Calculated properties

When H atoms randomly occupying interstitial sites in titanium disilicide [No. 70] (6.2 defects per 100 lattice sites, static lattice, directionally averaged) is calculated with PBEsol + Kubo-Greenwood (remark: not checked against measurements; the extrapolation to zero broadening is over 20% unsure; may be somewhat high, as the method gives the perfect crystal a resistivity too), the ρ_res is 8.3 μΩ-cm and the concentration-normalised residual resistivity of the defects is 1.3 μΩ cm per % of sites.

We ran HSE06 at r2SCAN's lattice on the (N_i–Si_Hf) defect complex in monoclinic hafnia (charge -1, at a 4-fold site of O, C1 symmetry, local vibrational mode: the 2nd highest of 4) (remark: its lab check passed, but had no case like this) and found that its harmonic frequency is 917 cm^-1.

When t-ZrO2:Mn (P42/nmc) with 9.38% Mn on the cation sublattice and 4.69% charge-compensating V_O on the O sublattice (relaxed lattice parameters and positions (zero stress), one Zr29Mn3O61 SQS, no configurational averaging) is calculated with DFT-PBEsol (remark: the same calculation in r2SCAN+rVV10 missed its lab check; an electronic state is unsure), the ⟨ε^S⟩, static relative permittivity is 44.3, the minimum principal static dielectric constant (clamped, constant strain) is 24.6, the middle eigenvalue of the static dielectric tensor at fixed strain is 47.5 and the greatest principal value of the static relative permittivity tensor at zero strain change is 60.8.

When the reaction Al-O + NH3 → Al-NH2 + H-O of one molecule with one Al-O bond in amorphous phase of Al2O3 (scission of a representative 1.82 Å bond, with 5 O around the attacked aluminum and 3 Al around the leaving oxygen, whose other bonds lie 118° and 132° from it) is calculated with transition-state theory on r2SCAN+rVV10 (remark: not checked against measurements; a learned potential made the glass; other bonds change too; the search is unsure in glasses with a metal; the attacked bond doesn't fully break; no tunnelling or back reaction), the reaction rate per bond at 400 °C in equilibrium with a gas reservoir at 1 bar (log10 of the value in s⁻¹) is -14.8 and the reaction rate per bond at 900 °C in equilibrium with a gas reservoir at 1 bar (log10 of the value in s⁻¹) is -6.6.

When an isolated pair of neutral Al and Cs atoms (lowest electronic state found, relative to the separate atoms) is calculated with scalar-relativistic LDA (remark: not checked against measurements), the interaction energy at a separation of 0.6 Å is 785.7 eV, the interaction energy at a separation of 0.7 Å is 481.1 eV, the interaction energy at a separation of 0.8 Å is 301.0 eV, the interaction energy at a separation of 0.9 Å is 197.4 eV, the interaction energy at a separation of 1 Å is 135.7 eV and the interaction energy at a separation of 1.1 Å is 96.34 eV.

When the reaction Si-O + HCl → Si-Cl + H-O of one molecule with one Si-O bond in Si36O75H6 model of amorphous SiO2 with a 1:6 OH-to-Si ratio (mean value for 3 representative bonds) is calculated with rev-vdW-DF2 on r2SCAN+rVV10 geometries (remark: barely checked against measurements; the glass is a bond-switching model; probably about 0.2 eV too low, to judge by coupled cluster on molecules; at some sites the attacked bond doesn't fully break), the energy barrier relative to the most stable pre-reaction complex at the bond is 1.80 eV.

We ran DFT (LDA) on the polar Pca2₁ phase of Hf0.5Zr0.5O2 with 6.25 cat.% Sn (stress-free boundary conditions, one quasirandom Hf15Zr15Sn2O64 simulation cell, whole-cell polarization switching that swaps polar and spacer layers) (remark: not checked against measurements) and found that its energy of the switched state relative to the initial state, with the dopant sites unchanged is 0.1 meV per formula unit and its switched charge density along c divided by two (Ps) is 55.3 μC cm⁻².

When NH2* → NH* + H* on Ir(111) at a NH precoverage of 5.8 nm⁻² (A = 1.03 nm²) is calculated with r2SCAN+rVV10//rev-vdW-DF2 (remark: the same calculation in rev-vdW-DF2 missed its lab check on clean surfaces' barriers), the forward activation barrier from the adsorbed reactant is 1.30 eV, the reverse barrier height, Eb,rev, from products at infinite separation on the surface is 1.37 eV and the transition-state energy relative to that on the clean surface, both referenced to the gas phase is 0.92 eV.

When hcp Ru (11-22)[1-100] symmetric tilt grain boundary containing N (0.95 nm² per solute atom) is calculated with RPBE (remark: the same calculation in r2SCAN missed its lab check), the E_seg at the most stable segregation site, relative to an interstitial site in bulk Ru (negative if bound) is -0.63 eV.

We ran rev-vdW-DF2 on Rh(111) with adsorbed Al(CH3)3F (remark: this method missed its lab check; a bond is so stretched that an adsorbate may be little more than its pieces; a pose with a barely broken bond is lower; some starts fell apart, so it may be short-lived) and found that its formation energy taking Al(s), CH4(g), HF(g) and H2(g) as the reference states is -0.22 eV.

We ran transition-state theory on r2SCAN+rVV10 on the reaction Ru(dmpd)* + H2 → RuH(dmpd)* + H* (with that H on an atom that held the fragment) on amorphous SiO2 with 4.1 OH per nm², carrying the product of O-H* + Ru(dmpd)2 → O-Ru(dmpd)* + Hdmpd (cell footprint 1.45 nm², gas pressure set to 10 Pa) (remark: not checked against measurements; one patch of a glass that a learned potential made; the precursor's own reaction is doubtful; the slab has a lower form) and found that its log10 of the prefactor of the reaction from the adsorbed state in s⁻¹ at 250 °C is 12.9 and its base-10 logarithm of the unimolecular rate constant from the adsorbed state in s⁻¹ at 250 °C is 6.4.

We ran hybrid DFT (HSE06) on Li and Ti co-doped wurtzite AlN (8.33% and 16.7% of cation sites, respectively) (single-domain, fully relaxed Al36Ti8Li4N48 supercell, one special quasi-random structure) (remark: the same calculation in r2SCAN+rVV10 missed its lab check) and found that its d33 is 10.8 pm/V, its d31 is -3.7 pm/V, its d15 is -2.0 pm/V and its clamped-film piezoelectric coefficient d33,f along c is 7.48 pm/V.